formula; space group; system; method; remark; result
Ag2 S1 Se3 Si1 Zn1; Cm; Cm order with 50% unlike pairs; r2SCAN; -; formation energy -0.49 eV per atom
vanadium boride (V2B); I4/mcm; -; LAK; -; density of states within about 0.2 eV of the Fermi level 0.545 states/eV per atom
magnesium chromium tantalum nitride (Mg2CrTaN4); P2/m; -1.5% uniaxial strain along [100]; PBEsol; -; net magnetic moment 0.00 μB per atom
Ag4 F2 Te1; I4/mmm; -; r2SCAN+D3(BJ); -; mean electron effective mass 0.42 electron masses
barium cobalt silicide (BaCo2Si); P63/mmc; -; PBEsol+DMFT; -; "largest lasting moment of a d shell in the paramagnet 0.461 μB; largest instantaneous moment of a d shell 1.415 μB; mass enhancement of the quasiparticles 1.718"
Ti3IrCu2Al3 intermetallic; P-62m; at 12 GPa; r2SCAN-L; -; density of states within about 0.2 eV of the Fermi level 0.757 states/eV per atom
ordered Mo0.5W0.5S1.25Te0.75; P3m1; -; r2SCAN; doubtful: it includes the strain energy of another functional's geometry; formation energy -0.61 eV per atom
barium phosphide (BaP3); P21/c; -; PBEsol; -; "hole mass (harmonic mean over directions) 0.676 m_e; median energy of the optical transitions 3.630 eV"